We ran DFT (r2SCAN) on Mn3Ge (space group P63/mmc) (at 8 GPa) (remark: doubtful: the run may have ended in a false, metastable or unconverged electronic or spin state) and found that its density of states within about 0.2 eV of the Fermi level is 0.730 states/eV per atom, its spin polarisation near the Fermi level is -22.45 % and its largest spin moment on one atom is 1.850 μB. Measurements on Mn3Ge (D0_19, P63/mmc) at ambient pressure find an ordered moment of 2.4 μB (for Mn, 77 K, composition Mn3.4Ge). We ran r2SCAN+rVV10 on tetragonal Ta5WMn4 (space group P4/mmm) (at 6 GPa) and found that its density of states within about 0.2 eV of the Fermi level is 0.462 states/eV per atom. We ran DFT-PBEsol on rhombohedral BaAg2Si (space group R3m) and found that its density of states within about 0.2 eV of the Fermi level is 0.566 states/eV per atom and its mean Fermi velocity is 4.259 10⁵ m/s. When rhombohedral AgAl4 (space group R-3m) is calculated with rev-vdW-DF2, the density of states within about 0.2 eV of the Fermi level is 0.321 states/eV per atom. We ran DFT (r2SCAN) on LaAu2ZnIn (space group P4/nmm) (remark: doubtful) and found that its density of states within about 0.2 eV of the Fermi level is 0.604 states/eV per atom. When AlB2-type PuB2 (space group P6/mmm) is calculated with LDA (VWN) (remark: not the ground state), the density of states within about 0.2 eV of the Fermi level is 1.857 states/eV per atom, the mean Fermi velocity is 1.358 10⁵ m/s, the spin polarisation near the Fermi level is 71.31 % and the largest spin moment on one atom is 3.707 μB. When tetragonal HgSnSTe (space group I-4m2) is calculated with SG4, the density of states within about 0.2 eV of the Fermi level is 0.300 states/eV per atom. When FeSi-type PtAl (+1.5% uniaxial strain along [110], other dimensions held) is calculated with vdW-DF3-opt1, the density of states within about 0.2 eV of the Fermi level is 0.218 states/eV per atom.